- uncovered (0001) face of cobalt, surface Co atom (bonded to 9 Co, and to Cl of the adsorbate; 0.1 Å above the adsorbate-free surface's top heavy atom; one of 3 alike) beside reacted SiMe3Cl (split into C2H6Si (on Co), CH3 (on Co) and Cl (on Co)), surface coverage 1.19 nm⁻²: r²SCAN on r²SCAN+rVV10 geometries (remark: other products may be lower) Bader charge of Co (ground state) 0.12 e, Bader charge of Co (with the core hole, counting its charge) 0.00 e, local spin moment of Co (ground state) 1.85 μB, local spin moment of Co (with the core hole) 0.53 μB, range of the initial-state Co 2p3/2 shifts over the like atoms (highest less lowest) 0.05 eV